Simulation summary

olivine-type calcium thiosilicate was studied in DFT-r2SCAN, where its energy of formation equals -1.77 eV per atom.
HfZr₆Se₈ [Fm-3m] was studied in DFT-r2SCAN, where its energy of formation equals -1.30 eV per atom.
Within DFT-r2SCAN, NaBiHf₂O₆ [R3] is found to have an energy of formation of -2.87 eV per atom.
Zr2O3 [P-4m2] was studied in DFT-r2SCAN, where its energy of formation equals -3.38 eV per atom.